DFT results

AgGa3Al intermetallic (P63mc, hexagonal), (10-10) surface, 10.2 Å thick film by DFT (PBEsol) → work function Φ 4.22 eV
tetragonal scheelite BiVO4 (I41/a) by HSE06 hybrid DFT → calculated band gap 3.41 eV
Mg3Zn5Se4Te4 (Pm, monoclinic), I_Te center (site 3 of 4), 1-in-8 replacement by TM (remark: doubtful: it includes the strain energy of another functional's geometry) → substitution energy E_sub 1.07 eV
Tl3TeO3F3 (R3, rhombohedral), Zn_Tl center (next to 3 F and 3 O), 1-in-9 replacement by DD-r2SCANH → calculated energy gap between occupied and unoccupied states 2.164 eV, cell spin magnetic moment 1 Bohr magnetons, highest spin moment of any atom 0.293 Bohr magnetons
Mg5Y intermetallic (R32, rhombohedral), (10-10) surface, 6.4 Å thick film by vdW-DF-C09 → electronic DOS in a window of about ±0.2 eV centered on the Fermi energy 0.816 states/eV per atom
Hf4V4SiGe3 (Amm2, orthorhombic) by r2SCAN meta-GGA → formation enthalpy -0.71 eV per atom
NbW2S3Se3 (P3m1, trigonal), V_Se⁰ center (site 1 of 3), 36 atoms per supercell by DFT-LDA → electronic DOS in a window of about ±0.4 eV centered on the Fermi energy 0.158 states/eV per atom
manganese copper nitride (MnCu3N) (Pm-3m, cubic) by DFT-LDA → electronic DOS in a window of about ±0.4 eV centered on the Fermi energy 0.692 states/eV per atom, spin polarisation of the electronic states near the Fermi level -52.75 %, highest spin moment of any atom 3.622 Bohr magnetons